Simulation summary

| Formula | System | Theory | Remark | Result |
|---|---|---|---|---|
| amorphous Ga-Zn oxide (Ga:Zn = 1:5) | Zn atom (neighbours O at 1.95, 1.96 and 1.98 Å; nearest metal Zn at 2.70 Å; 2.43 Å from the defect) at an O vacancy holding one H (charge 0; as H on metal; the missing O was bonded to 4 Zn; nearest metals Zn at 1.8 Å, Zn at 1.9 Å, Zn at 2.1 Å, Zn at 2.4 Å and Zn at 3.6 Å) | LAK on r2SCAN geometries | not checked against measurements; a learned potential made the glass; the isotropic part lacks core polarization; this form is never the stable one in HSE06 | isotropic ⁶⁷Zn hyperfine coupling 118 MHz; principal ⁶⁷Zn hyperfine value (smallest in size) 107 MHz; principal ⁶⁷Zn hyperfine value (middle in size) 111 MHz; principal ⁶⁷Zn hyperfine value (largest in size) 137 MHz |
| hydroxylated α-cristobalite SiO2(101) (single silanols, 4.9 OH/nm²) | reaction O-Ti(OEt)3* + H2O → O-Ti(OH)(OEt)2* + EtOH (co-reactant's ligand exchange; following O-H* + Ti(OEt)4 → O-Ti(OEt)3* + EtOH; the grafted Ti is bonded to one O of the surface), computational cell spanning 1.63 nm^2 | transition-state theory on HSE06-D3(BJ)//r2SCAN+rVV10 | r2SCAN+rVV10 missed its lab check on barriers; the products lie above the transition state | log10 of the rate of crossing the barrier in s⁻¹ (from the gas at 1 Torr, per free site, 200 °C) 4.6; log10 of the rate of crossing the barrier in s⁻¹ (from the gas at 1 Torr, per free site, 300 °C) 4.1; log10 of the rate of crossing the barrier in s⁻¹ (from the gas at 1 Torr, per free site, 400 °C) 3.7; log10 of the rate constant of crossing the barrier in s⁻¹ (from the adsorbed state, 100 °C) 8.5; log10 of the rate constant of crossing the barrier in s⁻¹ (from the adsorbed state, 200 °C) 9.3; log10 of the rate constant of crossing the barrier in s⁻¹ (from the adsorbed state, 300 °C) 9.9 |